compound	case	theory	remark	lowest principal static permittivity	middle principal static permittivity	highest principal static permittivity
layered perovskite Sr₄Ti₃O₁₀ (Ruddlesden-Popper type) with Sn occupying 2 of the Ti sites in every 2 formula units	lowest arrangement found, stress-free, space group Cmce, the ideal Ruddlesden-Popper cell's axes a ≤ b, single domain at 0 K and fixed strain	r2SCAN+rVV10 with PBEsol's Born charges and ε∞	this method missed its lab check; the Ruddlesden-Popper cell can't hold tilts that may lower it; functionals give different space groups	21.0	150	153